Simulation summary

With r²SCAN, we obtain for In2 Sb1 Te1 (space group P4/mmm) an a-axis lattice constant of 4.364 angstrom and a lattice parameter c of 6.110 angstrom.
With r²SCAN, we obtain for Br substituting for I (site 1 of 2) in CsRb2YI6 (space group R3) (1 in 18) a calculated widest band gap in the vicinity of the Fermi level of 4.031 eV and a calculated HOMO-LUMO energy gap ΔEHL of 4.031 eV.
With r²SCAN, we obtain for the (100) surface of ScVSb (space group Pnma) (10.7 Å film) (remark: doubtful) an average nearest-neighbor distance ⟨dNN⟩ of 2.733 angstrom, a z_max − z_min of the slab's atomic positions of 9.559 angstrom and a shortest interatomic distance of 2.612 angstrom.
Calculations on Zr substituting for La (4-fold site) in La5Ru2Sn (space group Fmmm) (1 in 20) with HSE12s yield a density of electronic states g(E) within roughly 0.4 eV on either side of the Fermi level of 0.788 states/eV per atom.
Calculations on a neutral Va(P) center (site 2 of 2) in Al6 As3 P2 Sb1 (space group Pmm2) (24-atom cell, from the pure elements) with OFR2 (remark: doubtful: it includes the strain energy of another functional's geometry) yield an energy of formation of 4.13 eV.
Calculations on a neutral Va(Hg) center in Cd2 Hg1 Se3 (space group P21) (24-atom cell, from the pure elements) with MACE-MPA-0 (machine-learned potential) yield an energy of formation of 1.42 eV.
With HSE06, we obtain for Si substituting for Ga (5-fold site) in ScPdGa4 (space group P21/m) (1 in 16) a density of electronic states g(E) within roughly 0.4 eV on either side of the Fermi level of 0.235 states/eV per atom.
With WC, we obtain for Au2 Cd1 O4 (space group I41/a) (remark: doubtful: it includes the strain energy of another functional's geometry) a ΔEf of -0.47 eV per atom.
Experiment gives bulk Br2 Sn1 (Pnma) a band gap of 3.4 eV. Calculations on the (10-10) facet of Br2 Sn1 (space group P63/m) (14.3 Å film) with HSE12s yield a calculated smallest direct gap of 3.264 eV.
With HSE06, we obtain for the (100) facet of Ag1 Al4 Co2 Ni1 (space group Cmmm) (15.1 Å film) a density of electronic states g(E) within roughly 0.2 eV on either side of the Fermi level of 0.287 states/eV per atom.
With HSE06, we obtain for the (010) facet of Al2 As1 Ga1 Sb2 (space group Cm) (4.2 Å film) an electron affinity χ of 3.49 eV.
With r²SCAN, we obtain for a (001)-cut slab of Al2 La1 Rh1 (about 11 Å thick (on the ordered crystal's own axes), with Ga for the outermost Al) a calculated bandgap of 0.00 eV.
With HSE06, we obtain for the (010) surface of CoCu2Al4 (space group Cm) (6.9 Å film) an electron work function of 4.07 eV.
Calculations on Ag2 Au6 Ga2 Sb1 (space group Cm) with r²SCAN (remark: doubtful: it relaxed to a cell whose proportions differ from the given one's by over 8%) yield a calculated bandgap of 0.00 eV.
Calculations on the (100) facet of Ag2 Cl3 Na1 (space group I4/mmm) (3.9 Å film) with HSE06 yield an ionization potential (IP) of 6.86 eV.
Calculations on O4 Sb1 Sc1 (space group Cmmm) with r²SCAN yield an average volume per atom of 11.9 A^3/atom.